DFT results

LDA run on monoclinic PbB₂SO₂F₂ (Cm, no. 8) (remark: doubtful: the cell and its end members may not have kept one structure) finished: energy of mixing from PbB2O3F2 and PbB2S3F2 in the P31m structure = 48.07 meV/atom